Simulation summary

baddeleyite-type HfO₂, Rh_Hf, net spin 0 μB at charge -3 and 1 μB at charge -4, in a metastable form at charge -3 by HSE06 hybrid DFT (remark: a lower electronic state was found; one charge is never the lowest (negative U); such barriers missed their lab check, and real ones can be far lower) => classical electron trapping barrier from configuration-coordinate potential energy curves, defect charge -3 before capture 0.06 eV, Marcus activation energy for electron capture by the defect in charge state -3 0.04 eV
GaN, Cr_Ga, net spin 3 μB at charge 0 and 4 μB at charge -1 by DD-r2SCAN (remark: such barriers missed their lab check, and real ones can be far lower) => classical electron trapping barrier from configuration-coordinate potential energy curves, defect charge 0 before capture 0.03 eV, Marcus activation energy for electron capture by the defect in charge state 0 0.03 eV, Marcus-theory energy barrier to hole capture, initial charge -1 2.17 eV
diamond cubic Si (space group Fd-3m), interstitial C next to interstitial H, net spin 1 μB at charge 0 and 0 μB at charge -1 by DD-r2SCAN (remark: such barriers missed their lab check, and real ones can be far lower) => classical electron trapping barrier from configuration-coordinate potential energy curves, defect charge 0 before capture 0.02 eV, Marcus activation energy for electron capture by the defect in charge state 0 0.02 eV, Marcus-theory energy barrier to hole capture, initial charge -1 1.04 eV
beta-Si₃N₄, Sb_N, on the N site with 3 Si neighbours at a mean 1.74 Å, net spin 0 μB at charge 0 and 1 μB at charge -1 by DD-r2SCAN (remark: it has rearranged away from the named sites; one charge is never the lowest (negative U); the carrier changes its orbital on the way; from an extrapolated curve; such barriers missed their lab check, and real ones can be far lower) => classical electron trapping barrier from configuration-coordinate potential energy curves, defect charge 0 before capture 0.00 eV